Calculated properties

TlYSe4 in #140, start: r²SCAN, carriers: electrons
functional: G₀W₀@r²SCAN, with spin-orbit coupling where it matters, at 300 K
conduction-band density of states mass from G₀W₀: 1.61 m_0

Na6LiSc14As7S14 in #146
functional: G₀W₀@r²SCAN, with spin-orbit coupling where it matters, at 300 K
conduction-band density of states mass from G₀W₀: 1.85 m_0